Simulation summary

Compound  Space group  Case  experimental value  Method  Remark  Result
LuScTe₂BrCl  #25  -  -  PET-OMAD-S+D3(BJ) (machine-learned potential)  without LO-TO splitting  highest phonon wavenumber at q = 0 (without LO–TO splitting) 282 1/cm
Ag₃CuIn₂  #6  -  -  r2SCAN+SOC  -  electronic DOS in a window of about ±0.2 eV centered on the Fermi energy 0.256 states/eV per atom
SrTiO₃ (strontium titanium oxide)  #11  -  SrTiO3 (Pm-3m): electronic permittivity = 6.1 (refractive index squared), refractive index = 2.3977 (at 610 nm)  PBEsol  -  lowest optical-branch frequency at the BZ center (negative for an imaginary mode) 60.90 1/cm; average high-frequency dielectric constant 3.594; long-wavelength refractive index n∞ averaged over polarisation directions 1.896
AuBr (gold monobromide)  #12  in the AuI lattice  -  rVV10  without LO-TO splitting  highest phonon wavenumber at q = 0 (without LO–TO splitting) 194 1/cm